Computed values

Ca2MgMoO6 (P21/c) was studied in r²SCAN, where its 11 component of the elastic stiffness tensor in Voigt notation equals 256 GPa, its 12 component of the elastic stiffness tensor in Voigt notation equals 99.9 GPa, its 13 component of the elastic stiffness tensor in Voigt notation equals 92.7 GPa, its 22 component of the elastic stiffness tensor in Voigt notation equals 251 GPa, its 23 component of the elastic stiffness tensor in Voigt notation equals 92.7 GPa and its 33 component of the elastic stiffness tensor in Voigt notation equals 261 GPa.
AgAuZn6 (R-3) was studied in r²SCAN, where its 11 component of the elastic stiffness tensor in Voigt notation equals 157 GPa, its 12 component of the elastic stiffness tensor in Voigt notation equals 84.5 GPa, its 13 component of the elastic stiffness tensor in Voigt notation equals 65.8 GPa, its 33 component of the elastic stiffness tensor in Voigt notation equals 164 GPa, its 44 component of the elastic stiffness tensor in Voigt notation equals 30.8 GPa and its 14 component of the elastic stiffness tensor in Voigt notation equals 4.1 GPa.
Within r²SCAN, Ir2SnP (P21/c, #14) is found to have a 46 component of the elastic stiffness tensor in Voigt notation of 7.3 GPa.
Within r2SCAN+rVV10, SrSe2 (Pnma, #62) is found to have a 11 component of the elastic stiffness tensor in Voigt notation of 86.2 GPa, a 12 component of the elastic stiffness tensor in Voigt notation of 38.3 GPa, a 13 component of the elastic stiffness tensor in Voigt notation of 31.7 GPa, a 22 component of the elastic stiffness tensor in Voigt notation of 98.2 GPa, a 23 component of the elastic stiffness tensor in Voigt notation of 26.4 GPa and a 33 component of the elastic stiffness tensor in Voigt notation of 92.4 GPa.
FeRh2O6 (P-31m, #162) was studied in r2SCAN+U, where its 11 component of the elastic stiffness tensor in Voigt notation equals 318 GPa, its 12 component of the elastic stiffness tensor in Voigt notation equals 166 GPa, its 13 component of the elastic stiffness tensor in Voigt notation equals 142 GPa, its 33 component of the elastic stiffness tensor in Voigt notation equals 218 GPa, its 44 component of the elastic stiffness tensor in Voigt notation equals 97.8 GPa and its 15 component of the elastic stiffness tensor in Voigt notation equals -25.5 GPa.
Within r²SCAN, LiCa2ReN4 (P21/m, #11) is found to have a 44 component of the elastic stiffness tensor in Voigt notation of 45.5 GPa, a 55 component of the elastic stiffness tensor in Voigt notation of 66.9 GPa, a 66 component of the elastic stiffness tensor in Voigt notation of 7.6 GPa, a 15 component of the elastic stiffness tensor in Voigt notation of 0.6 GPa, a 25 component of the elastic stiffness tensor in Voigt notation of -3.5 GPa and a 35 component of the elastic stiffness tensor in Voigt notation of -9.2 GPa.
Within r²SCAN, Sc6CN2 (C2/m) is found to have a 44 component of the elastic stiffness tensor in Voigt notation of 53.3 GPa, a 55 component of the elastic stiffness tensor in Voigt notation of 90.8 GPa, a 66 component of the elastic stiffness tensor in Voigt notation of 72.3 GPa, a 15 component of the elastic stiffness tensor in Voigt notation of -1.9 GPa, a 25 component of the elastic stiffness tensor in Voigt notation of 18.2 GPa and a 35 component of the elastic stiffness tensor in Voigt notation of 26.9 GPa.
MgCrRh2 (P4/mmm, #123) was studied in r²SCAN, where its 11 component of the elastic stiffness tensor in Voigt notation equals 222 GPa, its 12 component of the elastic stiffness tensor in Voigt notation equals 139 GPa, its 13 component of the elastic stiffness tensor in Voigt notation equals 113 GPa, its 33 component of the elastic stiffness tensor in Voigt notation equals 219 GPa, its 44 component of the elastic stiffness tensor in Voigt notation equals 104 GPa and its 66 component of the elastic stiffness tensor in Voigt notation equals 106 GPa.
Within r2SCAN+rVV10, C14H24F4N4Ti (P-1, #2) is found to have a 45 component of the elastic stiffness tensor in Voigt notation of -0.3 GPa, a 46 component of the elastic stiffness tensor in Voigt notation of 3.8 GPa and a 56 component of the elastic stiffness tensor in Voigt notation of -0.6 GPa.
wurtzite boron phosphide was studied in r²SCAN, where its 11 component of the elastic stiffness tensor in Voigt notation equals 427 GPa, its 12 component of the elastic stiffness tensor in Voigt notation equals 56.9 GPa, its 13 component of the elastic stiffness tensor in Voigt notation equals 20.3 GPa, its 33 component of the elastic stiffness tensor in Voigt notation equals 478 GPa and its 44 component of the elastic stiffness tensor in Voigt notation equals 144 GPa.
Within r²SCAN, Y6Mg23Te (Fm-3m) is found to have a 11 component of the elastic stiffness tensor in Voigt notation of 60.9 GPa, a 12 component of the elastic stiffness tensor in Voigt notation of 36.6 GPa and a 44 component of the elastic stiffness tensor in Voigt notation of 35.2 GPa.
Within r2SCAN+rVV10, La2PdAgSb4 (P-4m2) is found to have a 11 component of the elastic stiffness tensor in Voigt notation of 114 GPa, a 12 component of the elastic stiffness tensor in Voigt notation of 47.6 GPa, a 13 component of the elastic stiffness tensor in Voigt notation of 58.5 GPa, a 33 component of the elastic stiffness tensor in Voigt notation of 87.9 GPa, a 44 component of the elastic stiffness tensor in Voigt notation of 28.3 GPa and a 66 component of the elastic stiffness tensor in Voigt notation of 43.8 GPa.
Within r2SCAN+rVV10, C12H16Br2N2Na2O7S2 (C2) is found to have a 11 component of the elastic stiffness tensor in Voigt notation of 25.5 GPa, a 12 component of the elastic stiffness tensor in Voigt notation of 8.9 GPa, a 13 component of the elastic stiffness tensor in Voigt notation of 7.2 GPa, a 22 component of the elastic stiffness tensor in Voigt notation of 31.4 GPa, a 23 component of the elastic stiffness tensor in Voigt notation of 13.8 GPa and a 33 component of the elastic stiffness tensor in Voigt notation of 21.2 GPa.
RhIrIn2 (Fm-3m) was studied in r²SCAN (remark: elastically unstable), where its 11 component of the elastic stiffness tensor in Voigt notation equals 157 GPa, its 12 component of the elastic stiffness tensor in Voigt notation equals 200 GPa and its 44 component of the elastic stiffness tensor in Voigt notation equals 89.6 GPa.
Ir3Te4S2 (C2/m, #12) was studied in r²SCAN, where its 44 component of the elastic stiffness tensor in Voigt notation equals 62.9 GPa, its 55 component of the elastic stiffness tensor in Voigt notation equals 64.2 GPa, its 66 component of the elastic stiffness tensor in Voigt notation equals 54.1 GPa, its 15 component of the elastic stiffness tensor in Voigt notation equals -12.0 GPa, its 25 component of the elastic stiffness tensor in Voigt notation equals 7.8 GPa and its 35 component of the elastic stiffness tensor in Voigt notation equals 4.1 GPa.
Within r²SCAN, Ca4TiTa3N8 (R-3m, #166) is found to have a 11 component of the elastic stiffness tensor in Voigt notation of 423 GPa, a 12 component of the elastic stiffness tensor in Voigt notation of 98.9 GPa, a 13 component of the elastic stiffness tensor in Voigt notation of 102 GPa, a 33 component of the elastic stiffness tensor in Voigt notation of 413 GPa, a 44 component of the elastic stiffness tensor in Voigt notation of 150 GPa and a 14 component of the elastic stiffness tensor in Voigt notation of -16.4 GPa.